{"formula": "MoOF₃ adsorbed on the Mo(111) surface", "xc": "detailed balance with unit sticking on RPBE//rev-vdW-DF2", "remark": "the same calculation in rev-vdW-DF2 missed its lab check on binding energies; some starts fell apart, so it may be short-lived", "log10 of the desorption rate constant in s⁻¹ (200 °C)": -23.5, "log10 of the desorption rate constant in s⁻¹ (300 °C)": -16.0, "log10 of the desorption rate constant in s⁻¹ (400 °C)": -10.8}